Calculated properties

| Formula | Space group | Functional | Result |
|---|---|---|---|
| Zr$_{6}$Pd$_{5}$Pt | P$\bar{1}$ | r2SCAN | mean Bader basin volume (Zr) 14.7 Å³; mean Bader basin volume (Pd) 22.0 Å³; mean Bader basin volume (Pt) 25.2 Å³ |
| V$_{3}$Si$_{2}$O$_{5}$(OH)$_{4}$ | P31m | r2SCAN+U+rVV10 shifted to the HSE06 gap | refractive index at long wavelengths 1.72; electronic permittivity 2.97; refractive index at 589 nm 1.76; birefringence at long wavelengths 0.032; birefringence at 589 nm 0.039; onset of direct absorption at 1 per μm 3.51 eV |